Calculated properties

Formula  Space group  Case  Theory  Result
ZrGaAl₂  P4/mmm, #123  -  HSE06  cell volume per atom 17.0 Å^3/atom
Mn2SiGe  P21  -  HSE06  maximum spin magnetic moment on a single atom 2.777 Bohr magnetons
MgCd4Zn3S8  P3m1  -  PBEsol+D3(BJ)  theoretical direct gap Eg,dir 1.172 eV
GaAl₃N₂P₂  P3m1, #156  (11-20) plane strained biaxially by -1.5%  OFR2  elastic strain energy 5.317 meV per atom; average of the two in-plane principal stresses (tension taken as positive) -3.576 GPa